r2SCAN gives the neutral Liᵢ defect in trigonal KCsSeF₆ [P312] (27-atom cell, from the pure elements) a defect formation enthalpy ΔHf of 0.50 eV.